First-principles data

According to r²SCAN on r²SCAN+rVV10 geometries, the adsorbed product of the step AlCl3 → AlCl2* + Cl* on bare TiN(100) (coverage 0.86 per nm²) (remark: the product may have lower forms) has a WF after adsorption of 4.24 eV. According to r²SCAN on r²SCAN+rVV10 geometries, intact adsorbed SiHCl3 on clean Rh(111) (adsorbed at a surface density of 1.01 × 10¹⁴ per cm²) (remark: at best metastable, as a reacted form is lower) has a WF after adsorption of 4.08 eV. According to r²SCAN on r²SCAN+rVV10 geometries, the adsorbed product of the step CoCp2 → Co(C5H5)* + C5H5* on bare Al(111) (coverage 0.91 per nm²) (remark: the product may have lower forms) has a WF after adsorption of 3.77 eV. According to r²SCAN on r²SCAN+rVV10 geometries, intact adsorbed SiH2I2 on clean Co(0001) (adsorbed at a surface density of 1.19 × 10¹⁴ per cm²) (remark: at best metastable, as a reacted form is lower) has a WF after adsorption of 3.60 eV. At the r²SCAN on r²SCAN+rVV10 geometries level, intact adsorbed SiPh(OMe)3 on clean Mo(110) (adsorbed at a surface density of 0.65 × 10¹⁴ per cm²) shows a WF after adsorption of 3.35 eV. According to r²SCAN on r²SCAN+rVV10 geometries, reacted SiMe3(OMe) (split into C3H9Si (on Si and Ti) and CH3O (on Ti)) on bare C54-TiSi2(001) (coverage 0.64 per nm²) (remark: the thin slab distorts; the surface is metastable, as it has a lower form; other products may be lower) has a WF after adsorption of 3.47 eV. At the r²SCAN on r²SCAN+rVV10 geometries level, intact adsorbed OH on bare Cu(100) (coverage 0.99 per nm²) shows a WF after adsorption of 4.21 eV. According to r²SCAN on r²SCAN+rVV10 geometries, intact adsorbed HfCp(NMe2)3 on bare W(110) (coverage 0.88 per nm²) (remark: partly dissociated, with a bond stretched by over 18%) has a WF after adsorption of 3.54 eV.